Calculations on the (10-10) surface of Ni2Cu7 (space group P-31m) (3.7 Å film) with r²SCAN+rVV10 yield a total magnetic moment per atom of 0.14 μB per atom. Calculations on ordered Na₀.₅Li₀.₅O (space group P6₃/mmc) with DFT-PBEsol yield an average electron effective mass of 0.55 mₑ. Calculations on a nanosheet of VTe₄ (space group P4/nbm) (number of layers: 1) with rVV10 yield a total magnetic moment per atom of 0.23 μB per atom. Calculations on InSbO3 (space group R3m) with DFT-PBEsol yield an average electron effective mass of 0.44 mₑ. With PET-OMat-S (machine-learned potential), we obtain for Al₅Co₄Ir (space group Cmmm) a bulk modulus B_0 of 184 GPa. Calculations on a neutral Mg-on-Ga antisite (site 2 of 2) in Mg3Ga2Si3N8 (space group P-4) (32-atom cell) with optPBE-vdW yield a total spin moment m_s of the cell of 0.967 μB and a maximum local spin moment of 0.088 μB. Calculations on the (100) surface of scheelite-type potassium tetraoxoruthenate(VII) (film 8.5 angstroms in thickness) with DFT-r2SCAN yield a total magnetic moment per atom of 0.17 μB per atom. With DFT-r2SCAN, we obtain for neutral antisite Fe on the Ti sublattice (site 1 of 2) in ordered TiFeRhGa₀.₅Al₀.₅ (space group P-4m2) (periodic cell with 32 atoms) (remark: doubtful: the moment doesn't fit the electron count, so bands are partly filled on this k-mesh) a total spin moment m_s of the cell of 4.222 μB and a maximum local spin moment of 3.194 μB.